DFT results

rhombohedral MgNi7Sn4O16 (magnesium nickel tin oxide) (R-3m), (11-23) slab | r2SCAN | specific surface energy 1.59 J/m^2
Y2Te2S (R-3m) | r2SCAN | E_f -1.79 eV atom⁻¹
tetragonal Ta5WCrC5 (tantalum tungsten chromium carbide) (I4mm) | r2SCAN | total magnetic moment per atom 0.00 μ_B/atom
orthorhombic K2MgO2 (potassium magnesium oxide) (Ibam), (010) slab | G₀W₀@r2SCAN, with the vacuum from r2SCAN | E_vac − E_VBM at the G0W0 level 4.60 eV | electron affinity from one-shot GW -0.79 eV
LaPd3Be2 (P6/mmm) | r2SCAN | crystallographic density D_x 8.43 g/cc | decomposition energy (negative if stable) -15 meV/atom | energy of cohesion 4.66 eV atom⁻¹ | DOS at the Fermi level 0.38 per eV per atom
Ti30W7N39 (P-31m) | r2SCAN | compression modulus 294 GPa
orthorhombic Be2TeS (Pna2_1) | r2SCAN+rVV10 | total magnetic moment per atom 0.00 μ_B/atom
LiBa2BiSe (P63/mmc), neutral Se vacancy | r2SCAN+rVV10 | M_tot(with vacancy) − M_tot(pristine) 0.00 μ_B
BiMg7AlTe7 (R3m) | HSE06 | calculated VBM–CBM gap 1.52 eV
Mg3Pt5B (Pmc21), (111) surface | r2SCAN | specific surface energy 1.66 J/m^2
monoclinic BSe (C2/m) | HSE06 | E_f -0.25 eV atom⁻¹
triclinic Rb4Sr2ZrNbO7N (P1) | a fit to the RPA's screening (on r2SCAN's bands) | inverse screening length 1.37 Å⁻¹